First-principles data

Crystal & System & Method & Remark & Result \\
\hline
alpha-Al$_2$O$_3$ & $\mathrm{Hf_{Al}}$ center & r²SCAN with HSE06 band edges & such peaks were too low in GaN; this method missed its lab check on levels & emission peak if radiative (hole capture at charge 0) 5.71 eV \\
greenockite (CdS) & $\mathrm{Fe_{i}}$ center & r²SCAN+rVV10 with HSE06 band edges & a lower state may be missing; such peaks were too low in GaN & emission peak if radiative (hole capture at charge +1) 0.74 eV \\